| formula | symmetry | system | method | remark | surface energy γ [J/m^2] |
|---|---|---|---|---|---|
| (001)-oriented RhNi₄Cu₄ surface | I4/mmm, No. 139 | slab thickness = 5.3 Å | PBEsol | - | 2.35 |
| (100)-oriented Mo₂CoNi surface | I4/mmm, No. 139 | slab thickness = 3.7 Å | r²SCAN | - | 2.79 |
| (110)-oriented MgRh₅Zn₄ surface | P4/mmm, No. 123 | slab thickness = 8.5 Å | BLYP | doubtful: it includes the strain energy of another functional's geometry | 1.24 |
| (001)-oriented orthorhombic UB₂C surface | - | slab thickness = 8.1 Å | PBEsol | - | 3.44 |
| Zr4RhGe | I422 | (100) surface, 13.1 Å film | SevenNet-0 (machine-learned potential) | - | 1.94 |
| (110)-oriented Y₃CoTe surface | P2₁/m, No. 11 | slab thickness = 3.5 Å | MACE-MPA-0 (machine-learned potential) | - | 0.86 |
| (001)-oriented Sc₄O₅ surface | I4/m, No. 87 | slab thickness = 4.3 Å | MACE-MPA-0 (machine-learned potential) | - | 0.41 |
| (101̄0)-oriented Sr₂CaO₃ surface | P3̄m1, No. 164 | slab thickness = 6.1 Å | PBEsol | - | 1.50 |
| TiMoVO6 | P42nm | (100) surface, 7.0 Å film | MACE-MPA-0 (machine-learned potential) | - | 0.78 |
| B2 ScZn | Pm-3m | (110) surface, 11.7 Å film | MACE-MPA-0 (machine-learned potential) | - | 1.30 |
| (001)-oriented VNbO₄ surface | I4₁/a, No. 88 | slab thickness = 12.6 Å | WC | doubtful: it includes the strain energy of another functional's geometry | 0.55 |
| (010)-oriented BiIn₂GaS₆ surface | P2₁/m, No. 11 | slab thickness = 5.7 Å | PBEsol | - | 0.52 |
| (100)-oriented Pt₂CuAl surface | I4/mmm, No. 139 | slab thickness = 8.0 Å | PBEsol | - | 2.19 |
| (100)-oriented La₃Zn₂Ga surface | Cmmm, No. 65 | slab thickness = 5.2 Å | PBEsol | - | 0.91 |
| (101̄0)-oriented Sc₈Te surface | P6̄2m, No. 189 | slab thickness = 7.2 Å | LDA | doubtful: it includes the strain energy of another functional's geometry | 1.58 |
| (010)-oriented TiCoAs surface | Pnma, No. 62 | slab thickness = 7.3 Å | r²SCAN | - | 2.23 |
| (112̄0)-oriented BaLa₂Co surface | R3m, No. 160 | slab thickness = 6.1 Å | HSE06 | doubtful: it includes the strain energy of another functional's geometry | 0.59 |
| (110)-oriented V₄CrIr₅ surface | P4/mmm, No. 123 | slab thickness = 7.6 Å | PBEsol | - | 3.44 |
| (110)-oriented Ta₂MnFe surface | P4/mmm, No. 123 | slab thickness = 8.6 Å | MACE-MPA-0 (machine-learned potential) | - | 2.31 |
| (010)-oriented Cd₂Hg₂STe₃ surface | Cm, No. 8 | slab thickness = 11.2 Å | Stillinger-Weber (force field) | - | 0.53 |
| (101̄1)-oriented U₂PN₂ surface | P3̄m1, No. 164 | slab thickness = 8.7 Å | SevenNet-0 (machine-learned potential) | - | 1.64 |
| (112̄0)-oriented Pd₂In₃ surface | P3̄m1, No. 164 | slab thickness = 4.5 Å | HSE06 | doubtful: it includes the strain energy of another functional's geometry | 0.88 |
| (101̄0)-oriented MnNi₃Ga₂ surface | P3̄m1, No. 164 | slab thickness = 10.5 Å | PBEsol | - | 1.96 |
| Sc5GeS4 | I4/m | (100) surface, 8.2 Å film | r²SCAN+D3(BJ)-ATM | - | 1.17 |
| (112̄0)-oriented BaNbRhO₆ surface | P312, No. 149 | slab thickness = 7.9 Å | r²SCAN | - | 0.58 |
| (100)-oriented Sr₃Cr₂O₈ surface | C2, No. 5 | slab thickness = 4.3 Å | HSE06 | doubtful: it includes the strain energy of another functional's geometry | 0.75 |
| (110)-oriented La₄YAu₅ surface | P4/mmm, No. 123 | slab thickness = 10.4 Å | r²SCAN | - | 0.81 |
| (100)-oriented YScIn₂N₄ surface | I4̄m2, No. 119 | slab thickness = 4.7 Å | PET-OMAD-S (machine-learned potential) | - | 0.89 |
| (112̄0)-oriented HfTiPd₄Al₂ surface | P6̄m2, No. 187 | slab thickness = 10.6 Å | HSE06 | doubtful: it includes the strain energy of another functional's geometry | 1.88 |
| (010)-oriented Ti₃V₂C₅ surface | C2/m, No. 12 | slab thickness = 6.3 Å | HSE06 | doubtful: it includes the strain energy of another functional's geometry | 1.56 |
| GdPdAl | P-62m | (10-10) surface, 6.2 Å film | HSE06 | doubtful: it includes the strain energy of another functional's geometry | 1.33 |
| Ta2Pt4Ni3 | C2/m | (001) surface, 7.5 Å film | HISS | doubtful: it includes the strain energy of another functional's geometry | 2.63 |